Relaxed structures from a DFT study of the gas-phase silylation CoCl2 + SiHCl3 → Co(SiCl3)Cl + HCl

They can include metastable forms and fragments. Learned potentials proposed many of the starting structures.

The reactants' complex (5 Cl, 1 Co, 1 H and 1 Si atoms, quartet), relaxed in ωB97X-D3(BJ):
8
pbc="F F F"
Co -0.273 0.792 1.567
Cl -1.527 0.111 3.164
Cl 1.1 2.244 0.724
Cl -0.136 -2.081 -2.421
Si 0.243 -0.542 -1.182
H 1.169 0.418 -1.774
Cl -1.539 0.345 -0.671
Cl 0.962 -1.288 0.593
